Computed values

Cl substituting for Mo at the (114)[1-10] symmetric tilt grain boundary in C11b MoSi2, substituting on the most compressed Mo site, one solute atom per 0.81 nm² | r2SCAN (remark: not checked against measurements; the solute relaxes over 1 Å off that site) | solute binding energy relative to a substitutional site in bulk MoSi2, negative if bound: -0.72 eV